| compound | case | theory | remark | result | lab value |
|---|---|---|---|---|---|
| TiN(100) (Fm-3m)/Nb21S8(110) (I4/m) stack | - | r2SCAN+rVV10 | - | work of interfacial separation 2.40 J m-2; shortest nearest-neighbor distance across the interface 2.09 Å; work function difference (TiN minus Nb21S8) -0.84 eV | - |
| film of Ni2B on Ge(111) | - | r2SCAN | - | energy per unit interface area 0.66 J m-2 | - |
| Fm-3m TaN(100) on Fm-3m BaS(100) | - | r2SCAN+rVV10 with HSE06 band edges | this method failed a lab check: a barrier's change between two metals on one substrate | n-type Schottky barrier 0.11 eV; p-type Schottky barrier 2.95 eV | - |
| Ta2N(0001) (P-31m)/Sr2ZnN2(001) (I4/mmm) stack | - | r2SCAN+rVV10 | this method failed a lab check: work of separation | work of interfacial separation 2.11 J m-2 | - |
| LaGa2(0001) (P6/mmm)/GeSe(001) (Pnma) stack | - | r2SCAN+rVV10 | this method failed a lab check: work of separation | work of interfacial separation 2.12 J m-2 | - |
| PtSe2(0001) (P-3m1)/RbErS2(10-14) (R-3m) stack | - | r2SCAN+rVV10 | - | shortest nearest-neighbor distance across the interface 3.31 Å; interfacial dipole 0.65 eV | - |
| film of Ga on O-terminated diamond(111) | - | r2SCAN with HSE06 band edges | this method failed its lab check | n-type Schottky barrier 3.97 eV; p-type Schottky barrier 1.33 eV | - |
| CoPt(100) (P4/mmm)/Y2Si2O7(110) (C2/m) stack | - | r2SCAN+rVV10 | this method failed a lab check: work of separation | work of interfacial separation 1.19 J m-2 | - |
| Bi(0001) (R-3m)/Si3Ge(110) (P-4m2) [diamond structure (100)] stack | - | r2SCAN+rVV10 | - | shortest nearest-neighbor distance across the interface 2.66 Å; interfacial dipole -0.21 eV | - |
| In_Ge at the GeO2/Ge(001) heterointerface | 1.55×10¹⁴ per cm² | HSE06 | a nearly equal site gives another shift; a lone dopant may differ; an idealized interface; this method failed its lab check | segregation energy from bulk Ge -0.19 eV | - |
| film of Lu3Si5 on Cd2SeTe(001) | - | r2SCAN with HSE06 band edges | this method failed a lab check: a barrier's change between two contacts on one III–V crystal; this method failed a lab check: a barrier's change between two nitrides or other such compounds on Si or Ge | n-type Schottky barrier -0.41 eV; p-type Schottky barrier 1.51 eV | - |
| W(110) on a LaAlO3(10−10) substrate | - | r2SCAN+rVV10 with HSE06 band edges | - | n-type Schottky barrier 1.49 eV | - |
| ZnTe(110) (F-43m)/CdSe(110) (F-43m) junction | - | r2SCAN+rVV10 with dielectric-dependent hybrid r2SCAN band edges | this method missed its lab check | conduction band discontinuity ΔE_c (positive if higher in ZnTe) 1.47 eV | the interface of ZnTe with CdSe: conduction band offset = 1.35 eV (ZnTe's edge is the higher, film) |
| InAs(110) (F-43m)/SrIn2P2(10-10) (P63/mmc) stack | - | r2SCAN+rVV10 | - | work of interfacial separation 0.72 J m-2; shortest nearest-neighbor distance across the interface 2.56 Å; interfacial dipole 0.94 eV | - |
| Zr2InN(0001) (P63/mmc)/Ga2O3(0001) (R-3c) stack | - | r2SCAN+rVV10 | - | shortest nearest-neighbor distance across the interface 2.10 Å; interfacial dipole 0.69 eV | - |
| YS on ZnO(10-10) | - | r2SCAN with HSE06 band edges | this method failed its lab check | n-type Schottky barrier -0.26 eV; p-type Schottky barrier 2.75 eV | - |
| largely disordered Ag3Ru/amorphous Al2O3 interface, with 7 interfacial O atoms per nm² | - | r2SCAN with HSE06 band edges | a learned potential made the glass; doubtful | p-type Schottky barrier 2.382 eV | - |
| R-3m CuCrO2(1-102) on Fd-3m Si(100) | - | r2SCAN+rVV10 with HSE06 band edges | - | valence band discontinuity ΔE_v (positive if higher in CuCrO2) -1.31 eV; conduction band discontinuity ΔE_c (positive if higher in CuCrO2) 0.84 eV | - |
| HfO2(101) (P42/nmc)/B6As(01-12) (R-3m) stack | - | r2SCAN+rVV10 | - | work of interfacial separation 2.19 J m-2; shortest nearest-neighbor distance across the interface 1.44 Å; interfacial dipole -0.91 eV | - |
| Al-for-Si substitution at the interface of an Ti(0001) film on 4H-SiC(0001) | 0.76×10¹⁴ per cm² | r2SCAN | the reference site may not be converged; an idealized interface; this method failed its lab check on Si and Ge | dopant segregation energy, 4H-SiC bulk to interface -0.47 eV | - |
| crystalline Ta3Os/amorphous HfSiO4 interface, with 4.5 interfacial O atoms per nm² | - | r2SCAN with HSE06 band edges | a learned potential made the glass; doubtful | p-type Schottky barrier 4.319 eV | - |
| monolayer PdS2 on W(111) | - | r2SCAN+rVV10 | the sheet didn't stay whole | ideal work of separation (unrelaxed) 6.409 J m-2; vertical distance between the monolayer and the surface 1.347 Å; contact work function 4.250 eV; E_vac(with sheet) − E_vac(without sheet) 1.165 eV | - |
| CdSe(11-20) (P63mc)/In2O3(100) (Ia-3) stack | - | r2SCAN+rVV10 | - | shortest nearest-neighbor distance across the interface 2.12 Å | - |
| film of WP2 on GaN(000-1) | - | r2SCAN | - | energy per unit interface area 1.99 J m-2 | - |